First-principles data

## Pt2Pd7 [P-62m], neutral Pd-on-Pt antisite, 27-atom cell, Pd-rich
r2SCAN+SOC results
remark: doubtful: it includes the strain energy of another functional's geometry
formation energy: 0.2 eV

## MoN [Pm-3m], neutral N vacancy, 24-atom cell, Mo-rich
MACE-MPA-0 (machine-learned potential) results
formation energy: 0.2 eV

## Si2Te, neutral Si vacancy (next to 4 Si) in a sheet, 24-atom cell, Si-rich
HSE06 results
remark: doubtful: it includes the strain energy of another functional's geometry
formation energy: 3.0 eV

## Mn5BGe3 [P63/mcm], neutral B-on-Mn antisite (8-fold site), 36-atom cell, from the pure elements
PET-OMat-S (machine-learned potential) results
formation energy: 2.2 eV

## In4S3Se3 [Cm], neutral In vacancy (site 1 of 4), 30-atom cell, from the pure elements
HSE06 results
formation energy: 4.0 eV

## Hf2ScBa3O9 [P-3m1], neutral N interstitial, 30-atom cell, from the pure elements
BEEF-vdW results
remark: doubtful: it includes the strain energy of another functional's geometry
formation energy: 2.6 eV

## ordered Mg0.25Cd0.25Zn0.5O [R3m], neutral Cd vacancy, 32-atom cell, from the pure elements
r2SCAN results
formation energy: 4.8 eV

## Al4FeY2Ge2 [I4/mmm], neutral Y vacancy, 36-atom cell, from the pure elements
PBEsol results
formation energy: 3.8 eV

## AlNi2Nb [P63/mmc], neutral Al vacancy, 32-atom cell, from the pure elements
MS0 results
remark: doubtful: it includes the strain energy of another functional's geometry
formation energy: 3.6 eV

## Zr3B4 [Immm], neutral H interstitial, 35-atom cell, B-rich
PBEsol results
formation energy: -0.8 eV

## PdMoTi2 [Fm-3m], neutral N interstitial, 32-atom cell, from the pure elements
SevenNet-l3i5 (machine-learned potential) results
formation energy: -1.2 eV

## ordered In0.5Ga0.5S0.5Se0.5 [R3m], neutral In vacancy (next to 1 Ga and 3 S), 32-atom cell, from the pure elements
LDA results
remark: doubtful: it includes the strain energy of another functional's geometry
formation energy: 3.5 eV

## Mg2Au9 [P-1], neutral Au vacancy (site 1 of 5), 33-atom cell, Mg-rich
PBEsol results
formation energy: 0.5 eV

## Mo7W5 [P2/m], neutral W-on-Mo antisite (site 4 of 4), 24-atom cell, Mo-rich
PET-OMat-S (machine-learned potential) results
formation energy: 0.0 eV

## MnKCl3 [P-1], neutral Mn vacancy, 30-atom cell, from the pure elements
r2SCAN results
formation energy: 4.5 eV

## InGa7Sb8 [Pmm2], neutral Sb vacancy (site 6 of 6), 32-atom cell, from the pure elements
r2SCAN+D3(BJ) results
formation energy: 3.3 eV

## Hf5ZrC3N3 [P3m1], neutral H interstitial, 36-atom cell, from the pure elements
HSE06 results
remark: doubtful: it includes the strain energy of another functional's geometry
formation energy: 1.3 eV

## Rb2KRhCl6 [P-3m1], neutral Rh interstitial, 30-atom cell, from the pure elements
PBEsol results
formation energy: 3.0 eV

## Sn3Au [C2], neutral Sn-on-Au antisite, 32-atom cell, Sn-rich
optPBE-vdW results
remark: doubtful: it includes the strain energy of another functional's geometry
formation energy: 1.0 eV

## Zr8C3N4 [C2/m], neutral C vacancy (site 1 of 2), 30-atom cell, from the pure elements
PBEsol results
formation energy: 1.8 eV

## Mg3Zn8Sn [P3m1], neutral Zn vacancy (site 3 of 4), 36-atom cell, from the pure elements
r2SCAN results
remark: doubtful
formation energy: 0.6 eV

## body-centered tetragonal NbO2 [I41/a], neutral Nb vacancy (site 1 of 2), 48-atom cell, O-rich
r2SCAN results
formation energy: -5.2 eV

## Nb6C3N [R3], neutral Nb vacancy (site 1 of 2), 40-atom cell, from the pure elements
r2SCAN results
formation energy: 4.3 eV

## PtSr2I [P21/m], neutral I vacancy, 32-atom cell, from the pure elements
LDA results
remark: doubtful: it includes the strain energy of another functional's geometry
formation energy: 4.4 eV

## GaAlPSb [P-4m2], neutral P-on-Ga antisite, 32-atom cell, from the pure elements
HSE06 results
remark: doubtful: it includes the strain energy of another functional's geometry
formation energy: 2.5 eV

## RhKCs2Cl6 [Fm-3m], neutral Cl vacancy, 40-atom cell, from the pure elements
r2SCAN results
formation energy: 2.4 eV

## HgPd5Se [P4/mmm], neutral interstitial Pd, 28-atom cell, from the pure elements
HSE06 results
remark: doubtful: it includes the strain energy of another functional's geometry
formation energy: 1.4 eV

## MgBa2SbO6 [Fm-3m], neutral interstitial O, 30-atom cell, from the pure elements
LDA results
remark: doubtful: it includes the strain energy of another functional's geometry
formation energy: 0.6 eV

## Cu5RuTi6 [Cm], neutral H interstitial, 36-atom cell, from the pure elements
PBEsol results
formation energy: -0.8 eV

## RhPO5 [C2/c], neutral P interstitial, 28-atom cell, from the pure elements
PBEsol results
formation energy: -3.2 eV

## Y2ScGaN4 [C2/m], neutral Sc-on-Ga antisite, 32-atom cell, from the pure elements
LDA results
remark: doubtful: it includes the strain energy of another functional's geometry
formation energy: -4.3 eV

## AuInBi [P3m1], neutral Au-on-Bi antisite (next to 4 Au, 3 Bi and 3 In), 36-atom cell, from the pure elements
PBEsol results
remark: doubtful
formation energy: 0.3 eV